Calculated properties

We ran RPBE on C solute at the Σ7(321)[-111] STGB of fcc Cu (solute concentration at the boundary of 1 atom/0.96 nm²) (remark: the same calculation in r2SCAN missed its lab check) and found that its E_seg,min (from a bulk Cu interstitial site, negative if bound) is -0.46 eV.